Computed values

crystal  space group  method  magnetic moment per atom [μ_B/atom]
CrTaN2  R3m  r²SCAN  0.00
trigonal AlSnTaO6  P321, #150  r2SCAN+rVV10  0.00
trigonal LaBeSi2  P-3m1, #164  r²SCAN  0.00
rhombohedral Cs3BaSrAu4Bi  R3m, #160  r2SCAN+rVV10  0.00